compound, space group, theory, computed widest gap near the Fermi level [eV], computed gap between filled and empty levels [eV]
LaScGe2O7, C2, vdW-DF-cx, 4.063, 4.063
Tl2PdFBr3, Amm2, rVV10, 0.921, 0.500